Simulation summary

## a free-standing (100) film of 6 cation layers cut from non-polar orthorhombic (Pbcn) HfO2, indexed on a 4.9 × 5.7 × 5.2 Å cell, bare
r²SCAN on r²SCAN+rVV10 geometries results
remark: not checked against measurements
surface energy (mean of both faces): 2.12 J m-2
E_rel (reference: bulk monoclinic P21/c): 746.6 meV per cation
energy of the uncleaved crystal above the bulk monoclinic phase (space group P21/c): 92.7 meV per cation
magnitude of the vacuum-level offset between the two faces: 0.00 eV

## freestanding (010)-oriented monoclinic ZrO2 (P21/c) thin film with a thickness of 6 cation layers, 1 O per face in a 27 Å² surface unit cell, each replaced with 2 Cl
LDA on r²SCAN+rVV10 geometries results
remark: not checked against measurements
surface energy (mean of both faces, relative to the crystal and free HCl and H2O at 0 K): 0.96 J m-2
energy with respect to the bulk monoclinic (P21/c) phase and isolated HCl and H2O molecules at 0 K: 267.5 meV per cation
ΔE per O → 2 Cl exchange vs. the bare slab (HCl in, H2O out, negative if favorable): -1.038 eV
magnitude of the vacuum-level offset between the two faces: 0.00 eV